First-principles data

r²SCAN+D3(BJ) gives Ta4MoSe10 [Cm] a lattice parameter a of 5.925 Å, a b-axis length of 3.421 Å and a unit-cell edge length c of 32.17 Å.

PBEsol gives CaInGe [P6_3/mmc] a DOS within ~0.4 eV of EF of 0.217 states/eV per atom, a G_VRH of 26.28 GPa, a Young's modulus (Voigt–Reuss–Hill average) of 66.27 GPa, an elastic constant C11 of 91.88 GPa, an elastic constant C12 of 46.45 GPa and an elastic constant C13 of 29.45 GPa.

PBEsol gives a neutral Ru-on-Ni antisite (12-fold site) in La6RuNi4Al3Sn [P-6m2] (30-atom cell) (remark: doubtful: the average over energy may be far from the value at the Fermi level itself, and can even change the other way) a DOS within ~0.4 eV of EF of 0.899 states/eV per atom.

HSE12 predicts that the MgScIr2Ga2(11-20) surface [P-3m1] (4.3-Å-thick slab) has a theoretical VBM–CBM gap of 0.00 eV.

HSE03 gives the CaCu4Zn4(1 0 0) surface [I4/m] (8.2-Å-thick slab) (remark: doubtful: the cells may differ in a second way, such as a distortion that only some of them made, so their differences needn't come from the stated change) a vacuum work function of 3.67 eV.

HSE06 gives the Sc4InC2S(11-20) surface [P-6m2] (8.4-Å-thick slab) (remark: doubtful: it includes the strain energy of another functional's geometry) a surface energy per unit area of 1.65 J m-2.

LDA predicts that P substituting for S (site 3 of 3) in TaMo3S6Se2 [P-6m2] (1 in 18) (remark: doubtful: it includes the strain energy of another functional's geometry) has an energy of substitution of 1.72 eV.

HSE06 gives the ordered Zr0.2Ti0.8(1 0 1) surface [I4/m] (10.5-Å-thick slab) a DOS within ~0.2 eV of EF of 0.998 states/eV per atom.

TM predicts that GdBi2O4Cl [P4/mmm] (under -3% of biaxial strain in the (001) plane) has a maximum atom-resolved spin moment of 6.742 Bohr magnetons.

r2SCAN predicts that Sb_Si in pyrochlore In2Si2O7 (1-in-8 replacement) has a lattice parameter a of 9.563 Å, an average distance from the dopant site to its 6 nearest neighbors of 1.964 Å and a change in average atomic volume of 4.189 %.

r2SCAN gives the CoPt8(1 0 0) surface [I4/mmm] (8.2-Å-thick slab) a DOS within ~0.2 eV of EF of 1.172 states/eV per atom, a near-EF spin polarization of -23.65 % and a maximum atom-resolved spin moment of 2.355 Bohr magnetons.

HSE06 predicts that the CsScCdCl6(11-20) surface [P312] (10.0-Å-thick slab) has a surface energy per unit area of 0.17 J m-2.

HISS predicts that the (100) surface of SrCu4Ga4 [I4/m] (8.3 Å film) (remark: doubtful: it includes the strain energy of another functional's geometry) has a surface energy per unit area of 1.03 J m-2.

r2SCAN gives La2Y2Hf3 [Amm2] a DOS within ~0.4 eV of EF of 1.338 states/eV per atom and an enthalpy of mixing ΔH_mix from the I4/mmm end members Y4Hf3 and La4Hf3 of 19.04 meV/atom.

r2SCAN predicts that a vanadium substitutional on Zn (site 2 of 4) in 8H-ZnS (1-in-24 replacement) has a total spin magnetic moment of the cell of 3 Bohr magnetons and a maximum atom-resolved spin moment of 2.389 Bohr magnetons.

HSE06+D3 gives Al4Se3SCl4 [P3m1] a bulk elastic modulus of 20 GPa.

PBEsol gives the (110) surface of RhAuCu2 [P4/mmm] (3.9 Å film) a vacuum work function of 5.22 eV.

HSE06 predicts that Y4CSb2 [Fmmm] has a theoretical VBM–CBM gap of 0.00 eV.

PBEsol gives neutral Ga_Li (site 1 of 2) in Cs2Li3GaO4 [Ibam] (simulation box of 40 atoms) a theoretical largest gap near EF of 1.982 eV and a theoretical highest occupied to lowest unoccupied eigenvalue gap of 1.982 eV.

PBEsol gives the LaRh2SbAs(1 0 0) surface [P4/nmm] (8.8-Å-thick slab) a surface energy per unit area of 1.20 J m-2.

r2SCAN predicts that Cd_Ga (site 2 of 2) in InGa4Te7 [Pmn2_1] (1-in-8 replacement) has a lattice parameter a of 17.43 Å, a b-axis length of 7.005 Å, a unit-cell edge length c of 6.988 Å, an average distance from the dopant site to its 4 nearest neighbors of 2.850 Å and a change in average atomic volume of 2.043 %.

r2SCAN predicts that BaAs2P [C2/m] has an average volume per atom of 27.2 Å³ per atom.

PET-MAD-S 1.6 (machine-learned potential) predicts that Sr2Ag2Ga [C2/c] has a frequency of the lowest Γ-point optical mode (negative values denote imaginary frequencies) of 57.18 cm⁻¹.

r2SCAN gives P_O (4-fold site) in Sr3Sc2O5Te [P4/mmm] (P doping level: 10%) a total spin magnetic moment of the cell of 1 Bohr magnetons and a maximum atom-resolved spin moment of 0.451 Bohr magnetons.

LDA gives the KCN(0 0 1) surface [Pmmn] (15.8-Å-thick slab) an electron affinity χ of 2.26 eV.

HSE06 predicts that Ge substituting for Sb (site 5 of 6) in In3Ga2AlSb6 [Pmm2] (1 in 12) has a theoretical largest gap near EF of 0.468 eV and a theoretical highest occupied to lowest unoccupied eigenvalue gap of 0.000 eV.

rVV10 predicts that an isolated sheet of GaAl2Te3 [C2/m] (1-layer slab) has a formation energy from the elements of -0.29 eV/atom.

PBEsol gives a sheet of InGaSSe a theoretical largest gap near EF of 1.302 eV and a theoretical highest occupied to lowest unoccupied eigenvalue gap of 1.302 eV.

HSE06 gives NiTaO4 [I4_1md] a maximum atom-resolved spin moment of 1.034 Bohr magnetons.

PBEsol predicts that neutral Nb_Y in Y2TiNbGe2 [P-4m2] (24-atom simulation cell, with respect to the elemental phases) has an energy of formation of 1.22 eV.

r2SCAN gives the (10-10) surface of UCuGa [P63/mmc] (4.0 Å film) a theoretical VBM–CBM gap of 0.00 eV.

HSE06 predicts that the Co4Ga3Ge(1 1 0) surface [P4/mmm] (4.0-Å-thick slab) has a DOS within ~0.2 eV of EF of 0.136 states/eV per atom, a near-EF spin polarization of 62.64 % and a maximum atom-resolved spin moment of 1.790 Bohr magnetons.